DFT results

compound; symmetry; system; theory; remark; result
Ba3SrNb2O9; P-3m1; Re_{Nb}, 25% Re doping; DD-RSH-CAM; doubtful: differences from other cells or methods may come from unequal k-meshes, smearings or other settings; maximum spin magnetic moment on a single atom 1.084 Bohr magnetons
SrPtAs; I4_1md; K_{Sr}, 1 of 10 replaced; r²SCAN; -; "length of lattice vector a 4.332 Å; c 14.86 Å; ⟨d⟩ from the doped site to its 12 NNs 3.332 Å; lattice volume change on a per-atom basis 0.239 %"